First-principles data

Within r2SCAN+rVV10//rev-vdW-DF2, (CH3)3CNH2* dissociation to CH3C(CH2)(CH3)NH2* and H* on the Mo(110) surface with 2.3 preadsorbed EtCp ligands per nm² (surface cell area 1.75 nm²) (remark: the same calculation in rev-vdW-DF2 missed its lab check on clean surfaces' barriers; any barrier to entering the layer is left out) is found to have a transition-state energy relative to the gas-phase reactant of -0.08 eV.
Within r2SCAN+rVV10//rev-vdW-DF2, HCOOH* → HCOO* + H* on acac-precovered Ir(111) (3.1 acac/nm²) (1.61 nm² cell, acac: acetylacetonate) (remark: the same calculation in rev-vdW-DF2 missed its lab check on clean surfaces' barriers; the layer has a lower arrangement that the search missed; counts from the reactant's rearranged layer; the top may be too high, as its layer is in a higher form than the reactant's; the search may have missed a lower arrangement of the layer; any barrier to entering the layer is left out) is found to have a transition-state energy relative to the gas-phase reactant of -0.15 eV.
Within r2SCAN+rVV10//rev-vdW-DF2, H2O2* → OOH* + H* on Rh(111) with 2.5 nm⁻² of preadsorbed N,N'-dimethylacetamidinate (1.57 nm² cell, Me-amd: N,N'-dimethylacetamidinate) (remark: the same calculation in rev-vdW-DF2 missed its lab check on clean surfaces' barriers; any barrier to entering the layer is left out; the slab's lower magnetic state isn't used; a reactant or product has no intact minimum) is found to have a transition-state energy relative to the gas-phase reactant of -0.48 eV.
Within RPBE//rev-vdW-DF2, the reaction Ru(acac)2(CO)2* → Ru(acac)(CO)2* + acac* on Ru(0001) precovered with 12.6 Si per nm² (1.59 nm² cell, acac: acetylacetonate) (remark: the layer has a lower arrangement that the search missed; the search may have missed a lower arrangement of the layer; the path may rise further; only an estimate, as no saddle converged) is found to have a transition-state energy relative to the gas-phase reactant of 2.42 eV.